First-principles data

Within DFT (LDA), cubic ZnSiO₃ [Pm3̄m, #221] is found to have a DOS near EF (about ±0.2 eV) of 0.124 states/eV per atom, a VRH shear modulus G of 123.2 GPa, a modulus of elasticity (Hill average) of 320.7 GPa, an elastic stiffness constant C11 of 377.8 GPa, an elastic stiffness constant C12 of 215.0 GPa and an elastic stiffness constant C44 of 162.6 GPa.

tetragonal Cu₃Ag [I4/mmm, #139] (with the lattice vectors of Pd₃Ag) was studied in DFT-PBEsol, where its DOS near EF (about ±0.2 eV) equals 0.319 states/eV per atom, its average Fermi velocity equals 10.49 10⁵ m/s, its direction-averaged Drude plasma frequency equals 8.251 eV, its ωp (basal plane) equals 8.163 eV, its orientationally averaged ρλ figure of merit equals 8.030 10⁻¹⁶ Ω m² and its ρλ perpendicular to the c-axis equals 8.157 10⁻¹⁶ Ω m².

tetragonal TaO [P4/nmm, #129] was studied in optB88-vdW, where its DOS near EF (about ±0.2 eV) equals 0.640 states/eV per atom and its average Fermi velocity equals 4.032 10⁵ m/s.

orthorhombic CsAu₂F₃ [Immm, #71] (with the lattice vectors of CsAg₂F₃) was studied in r2SCAN+SOC, where its DOS near EF (about ±0.2 eV) equals 0.327 states/eV per atom.

Mg3TaIr4 [P4/mmm] was studied in DFT-r2SCAN, where its DOS near EF (about ±0.2 eV) equals 0.197 states/eV per atom.

Within DFT (LDA), HfVW2 [F-43m] is found to have a DOS near EF (about ±0.2 eV) of 1.145 states/eV per atom and an average Fermi velocity of 5.072 10⁵ m/s.

β-Nb₂C [P3̄1m, #162] was studied in DFT (LDA), where its DOS near EF (about ±0.2 eV) equals 0.476 states/eV per atom.

Within DFT-HSE06, tetragonal Au₃Pt [I4/mmm, #139] is found to have a DOS near EF (about ±0.2 eV) of 0.253 states/eV per atom and an average Fermi velocity of 11.50 10⁵ m/s.